Calculated properties

| Compound | Space group | Case | Functional | Remark | Result |
|---|---|---|---|---|---|
| MgZrPdHg intermetallic | F-43m, No. 216 | - | PET-OMat-S (machine-learned potential) | - | formation energy -0.44 eV atom⁻¹ |
| Al7N5P2 | I-4m2, No. 119 | - | r²SCAN | - | DOS within ~0.4 eV of E_F 0.063 states/eV per atom |
| Mg2NiGa3 intermetallic | R-3m, No. 166 | - | BEEF-vdW | - | calculated band gap 0.00 eV |
| Nb6Ga2C (niobium gallium carbide) | I4/mmm, No. 139 | - | optPBE-vdW | - | DOS within ~0.2 eV of E_F 0.695 states/eV per atom |
| NiAs-type BaO | P63/mmc, No. 194 | (11-20) in-plane biaxial strain of -1.6% | r2SCAN+rVV10 | - | energy relative to the unstrained structure 4.728 meV atom⁻¹; average in-plane stress (tensile positive) -2.147 GPa |
| Ca3Fe2O4Cl2 | I4/mmm, No. 139 | - | r²SCAN | - | ρ 3.828 g/cm3; mean NN distance 2.284 angstrom; cell length a 3.900 angstrom; c 20.93 angstrom; mean first-shell distance at the Ca site 2.492 angstrom |
| InGa3Te2Se2 | Cm, No. 8 | -2% [010] uniaxial strain | HSE06+D3 | - | calculated direct gap E_g,dir 1.142 eV; energy relative to the unstrained structure 2.830 meV atom⁻¹; uniaxial stress (tension positive) -1.466 GPa |
| Sn3SSe3Te2 | P3m1, No. 156 | - | rev-vdW-DF2 | - | DOS within ~0.2 eV of E_F 0.328 states/eV per atom |
| Mn3Ga | P63/mmc | at 2 GPa | PBEsol+DMFT | not the ground state | maximum long-time d-shell magnetic moment in the paramagnetic phase 1.417 μB; maximum instantaneous local moment of a d shell 2.389 μB; effective mass enhancement 3.221 |
| Ir4Rh5Ni intermetallic | P4/mmm, No. 123 | - | r²SCAN | - | volume 13.7 Å^3/atom |
| Ca8Zn6CdSn intermetallic | Cmmm, No. 65 | - | r²SCAN | - | formation energy -0.32 eV atom⁻¹ |
| CrRu2Ir6 intermetallic | C2/m, No. 12 | (001) in-plane biaxial strain of +0.8% | PBEsol | - | volume 13.8 Å^3/atom |